{"compound": "substrate-free film with 6 layers of cations cut parallel to (001) from a theta-phase Al₂O₃ crystal (C2/m)", "system": "indexed on a 11.8 × 2.9 × 5.6 Å cell, 2×1 cell, with 2 × (O replaced by 2 F) on each face per 34 Å² cell", "method": "r2SCAN+rVV10", "remark": "not checked against measurements; the k-mesh can miss a band edge", "electron affinity E_vac − E_C (bulk E_C, avg. of both faces) [eV]": 4.59}
{"compound": "(2×1)-reconstructed Si(100) carrying one Cl on every dimer atom", "system": "etch step (*Ge)2(*GeCl)SiCl + HCl(g) → (*Ge)2SiCl2 + *GeHCl (HCl breaking the Si-Ge dimer bond; Ge in place of three of the site's Si neighbours), 1.18 nm² surface cell", "method": "HSE06-D3(BJ)//r2SCAN+rVV10", "remark": "not checked against measurements", "adsorption energy before reaction (negative if bound) [eV]": -0.20, "energy of reaction, separated reactants to product [eV]": 0.06}
{"compound": "adsorbed CH₃C(O)CHC(CH₂)O on Ru(0001)", "method": "rev-vdW-DF2", "nearest-neighbour C_ads–Ru_surf distance [angstrom]": 2.18, "nearest-neighbour O_ads–Ru_surf distance [angstrom]": 2.06, "length of the longest C-C bond within the adsorbed species [angstrom]": 1.50, "longest intra-adsorbate C-O bond length [angstrom]": 1.33}
{"compound": "InGaZnO₄ (amorphous, low density, 4.75 g/cm³)", "system": "O atom (bonded to 2 In, 1 Ga and 1 Zn; 3.48 Å from the defect) at an O vacancy (charge 0; the missing O was bonded to 3 In; nearest metals In at 1.9 Å, In at 2.0 Å, In at 3.0 Å, Zn at 3.3 Å and In at 3.6 Å)", "method": "LAK on r2SCAN geometries", "remark": "such values missed their lab check; a learned potential made the glass", "¹⁷O quadrupole coupling C_Q (eQV_zz/h) [MHz]": -3.40}
{"compound": "tetragonal ZrO₂ in P42/nmc with Gd at 6.25% and Si at 3.12% of the cation sites and O vacancies at 1.56% of the O sites for charge neutrality", "system": "cell and ions relaxed to zero stress, single Zr₂₉Gd₂SiO₆₃ SQS cell", "method": "r2SCAN+rVV10", "volume per cation site [Å³]": 33.68}
{"compound": "amorphous SiO2 with 4.1 OH per nm²", "system": "inhibitor layer of benzotriazole (bound by benzotriazole + OH* → C6H4N3* + H2O), 1.45 nm² cell", "method": "ωB97M-V//r2SCAN+rVV10", "remark": "r2SCAN+rVV10 missed its lab check on layers' densities and losses; one patch of a glass that a learned potential made; the full layer is unfavourable at 200 °C and 100 Pa; the slab has a lower form", "coverage-dependent reaction energy per added molecule (1.4 to 2.1 molecules per nm²) [eV]": 0.51, "coverage-dependent reaction energy per added molecule (2.1 to 2.8 molecules per nm²) [eV]": 0.66}
{"compound": "ZrO₂ + 12.5 at.% Sm (cation basis), orthorhombic Pbca, antipolar, with 3.12% of O sites empty to balance the dopant charge", "system": "cell and ions relaxed to zero stress, single Zr₂₈Sm₄O₆₂ SQS cell", "method": "r2SCAN+rVV10", "remark": "not checked against measurements", "minimum pseudocubic lattice parameter [angstrom]": 5.113, "intermediate edge length of the pseudocubic cell [angstrom]": 5.162, "max(a_pc, b_pc, c_pc) [angstrom]": 5.252}
{"compound": "aqueous cleavage of the Si-O bond of Si(OSi(OH)3)(OH)2-OSi(OH)3 (a cluster model of SiO2) by OH⁻", "system": "associative attack at 1 molar etchant, with 3 more water molecules included explicitly", "method": "ωB97M-V/SMD//B3LYP-D4", "remark": "this method missed its lab check; the change with temperature is unreliable", "largest free energy barrier at 80 °C measured from the reactants or any preceding minimum [kJ mol⁻¹]": 52.0, "log₁₀(k_TST/s⁻¹) per bond (80 °C, [etchant] = 1 M)": 5.2}
{"compound": "monoclinic ZrO2", "space_group": "P21/c", "system": "Y on Zr's site, charge -1", "method": "r2SCAN meta-GGA", "remark": "such values missed their lab check, which had only other elements", "initial-state ΔBE(Zr 3d) vs. defect-free crystal (single atom at r = 3.4 Å from defect center) [eV]": -0.26, "Zr 3d BE(defective) − BE(pristine), initial state only, 2-atom mean for the lower-valued of 2 kinds of site at 3.5 Å from the defect centre [eV]": -0.25, "average initial-state Zr 3d core-level shift (CLS, binding-energy scale) from pristine bulk for 3 atoms in the shell 3.5 Å from the defect center, higher in value of the shell's 2 environments [eV]": -0.17, "initial-state ΔBE(Zr 3d) vs. defect-free crystal (single atom at r = 3.6 Å from defect center) [eV]": -0.18, "initial-state ΔBE(Zr 3d) vs. defect-free crystal (single atom at r = 3.9 Å from defect center) [eV]": -0.28, "initial-state ΔBE(Zr 3d) vs. defect-free crystal (single atom at r = 4.0 Å from defect center) [eV]": -0.28}
{"compound": "H-for-O substitution in the Ru(0001)/a-SiO₂/Ru(0001) stack (excess O: 1.1 nm⁻²)", "system": "in amorphous SiO₂, 10.3 Å from the outermost electrode layer at interface 1, site with 2 Si nearest neighbours, areal density 10.5×10¹³ cm⁻²", "method": "r2SCAN meta-GGA", "remark": "one site in one model; a lone defect's would differ; not checked against measurements", "defect formation energy at the electrode Fermi level, referenced to H₂ and O₂ molecules [eV]": 6.28}
{"compound": "amorphous In-Ga-O with In:Ga = 3:1", "system": "In atom (bonded to 4 O and 1 H; to 5 O without the defect; 1.86 Å from the defect) at an O vacancy holding one H (charge +1; as H on metal; the missing O was bonded to 1 In and 2 Ga; nearest metals Ga at 2.1 Å, In at 2.3 Å, Ga at 2.7 Å, Ga at 3.3 Å and In at 3.5 Å)", "method": "r2SCAN meta-GGA", "remark": "not checked against measurements; a learned potential made the glass; without the cell's charged background, about 0.2 eV higher per unit of positive charge; with the core hole its sign may differ", "In 1s binding energy shift in the initial-state approximation, relative to the In mean in the pristine film [eV]": 0.30, "initial-state ΔBE(In 1s) vs. the same atom without the defect [eV]": 0.56}
{"compound": "Ge(100)-p(2×2) (clean, buckled dimers)", "system": "O atom (bonded to 3 Ge of the surface) of reacted O3 (split into O (on Ge) and O2 (on Ge)), at a coverage of 0.78/nm²", "method": "HSE06 ΔSCF on r2SCAN+rVV10 geometries", "remark": "not checked against measurements; other products may be lower", "O 1s XPS chemical shift referenced to the O-bonded O atom of gas-phase O₃ [eV]": -6.08}
{"compound": "CpH adsorbed on Ni/Si-terminated NiSi(111)", "method": "r2SCAN+rVV10//rev-vdW-DF2", "remark": "the same calculation in rev-vdW-DF2 missed its lab check on binding energies", "ΔG_ads (harmonic approximation, 200 °C, 10 Pa) [eV]": -0.84, "ΔG_ads (harmonic approximation, 300 °C, 10 Pa) [eV]": -0.53, "ΔG_ads (harmonic approximation, 400 °C, 10 Pa) [eV]": -0.24}
{"compound": "amorphous In-Zn-O with In:Zn = 1:3", "system": "O atom (bonded to 4 Zn; 2.57 Å from the defect) at an O vacancy (charge +2; the missing O was bonded to 4 Zn; nearest metals Zn at 2.4 Å, Zn at 2.5 Å, Zn at 2.5 Å, Zn at 2.6 Å and Zn at 2.8 Å)", "method": "HSE06 on r2SCAN geometries", "remark": "such values missed their lab check; a learned potential made the glass; the sign means little, as η is near 1", "¹⁷O quadrupole coupling C_Q (eQV_zz/h) [MHz]": 2.62}
{"compound": "NbOI₂ monolayer (NbOI₂ structure type)", "system": "at -2% strain along the metal-oxygen chain axis with the other axis held, in a form with no polar shift, on the polar form's lattice", "method": "r2SCAN+rVV10", "remark": "not checked against measurements; it has no polar well", "energy difference ΔE (this structure minus the polar one) [meV per 8-atom cell]": 0.0}
{"compound": "GaEt3 adsorbed on hydroxylated wurtzite ZnO(0001), with 5.6 bridging OH per nm²", "system": "undissociated, 0.92 molecules/nm²", "method": "ωB97M-V//r2SCAN+rVV10", "remark": "not checked against measurements; the slab has an unscreened polarization field; at best metastable, as a reacted form is lower in r2SCAN+rVV10; a bond of the surface opens", "adsorption energy, negative when adsorption is favourable [eV]": -1.83}
{"compound": "amorphous InGaZnO_x (In/Ga/Zn molar ratio 2/1/1)", "system": "Ga atom (bonded to 4 O; 3.68 Å from the defect) at interstitial H (charge -1; as H on metal; nearest metals Ga at 1.6 Å, In at 2.1 Å, Ga at 2.9 Å, Ga at 3.3 Å and Ga at 3.7 Å)", "method": "LAK on r2SCAN geometries", "remark": "such values missed their lab check; a learned potential made the glass; usually not the lowest form at this charge; includes a lasting rearrangement of the glass; the sign means little, as η is near 1", "⁷¹Ga quadrupolar coupling constant C_Q [MHz]": -14.0}
{"compound": "rock-salt magnesium oxide", "system": "Va_{Mg}, charge +2, spin 2, about D4h symmetry, nucleus: Mg with 6 O at 2.06 to 2.13 Å, 2.13 Å from the atom with the most spin, mean of 4 alike", "method": "HSE06 hybrid DFT", "remark": "HSE06, which gave the structure, may spread the hole too far; the isotropic part lacks core polarization", "isotropic hyperfine constant a(²⁵Mg) [MHz]": 0.95, "axial component b of the ²⁵Mg hyperfine tensor (A_∥ = A_iso + 2b) [MHz]": 0.06}
{"compound": "hexafluoroacetylacetone (enol) adsorbed on chlorinated rutile TiO2(110), with 2.6 terminal Cl and 2.6 bridging Cl per nm²", "system": "undissociated, 0.87 molecules/nm²", "method": "RPBE-D3//r2SCAN+rVV10", "remark": "not checked against measurements; depends on the slab's thickness", "adsorption energy, negative when adsorption is favourable [eV]": -0.54}
{"compound": "gas-phase reaction BiH2Ph → BiH + C6H6", "method": "PBE0-D3(BJ)", "remark": "not checked against measurements; spin-orbit coupling is treated only roughly", "reaction enthalpy ΔH_r at T = 298 K [kJ mol⁻¹]": -21.0, "reaction entropy at 298 K and 1 bar [J/(mol K)]": 106}
{"compound": "4H-silicon carbide", "space_group": "P6₃mc", "system": "F_{C}–P_{Si}, 4H polytype, charge 0, on the Si site with 4 C at 1.89 to 1.90 Å and the C site with 4 Si at 1.89 Å", "method": "r2SCAN meta-GGA", "Bader charge on a single Si atom at 4.1 Å from the defect centre [e]": 2.75, "Bader charge on a single Si atom at 4.2 Å from the defect centre [e]": 2.74, "Bader charge on a single C atom at 5.1 Å from the defect centre [e]": -2.73}
{"compound": "bare NiAl(110)", "system": "etch step SF6(g) → 2 F (each on 1 Al) + SF4 (on 1 Ni), where the SF4 is held only through its F, with no bond from its S to the surface (SF6 breaking its S-F bond), 0.92 nm² cell", "method": "RPBE//r2SCAN+rVV10", "remark": "not checked against measurements", "adsorption energy before reaction (negative if bound) [eV]": 0.09, "energy of reaction, separated reactants to product [eV]": -2.91}
{"compound": "Mo", "space_group": "Im-3m", "system": "H-N pair (interstitial H and interstitial N), 108-site supercell, 2.50 Å apart, sharing 2 host neighbours, H beside 4 Mo, N beside 6 Mo", "method": "RPBE on rescaled r2SCAN geometries", "remark": "not checked against measurements; the interaction reaches far, so further shells and periodic images may matter", "E_b (positive if bound) [eV]": 0.006}
{"compound": "isolated Li⁰–Ta⁰ atom pair", "system": "in the lowest electronic state located", "method": "scalar-relativistic r2SCAN", "E(HOMO) at a distance of 0.4 Å [eV]": -5.43, "E(HOMO) at a distance of 0.45 Å [eV]": -5.59, "E(HOMO) at a distance of 0.5 Å [eV]": -5.69, "E(HOMO) at a distance of 0.6 Å [eV]": -5.45, "E(HOMO) at a distance of 0.7 Å [eV]": -5.28, "E(HOMO) at a distance of 0.8 Å [eV]": -5.15}